Simulation summary

* CaMg2Au3 (P4/mmm): r2SCAN K0 77 GPa
* Na5AuBrCl3 (Cm, No. 8): PET-MAD-S 1.6 (machine-learned potential) K0 25 GPa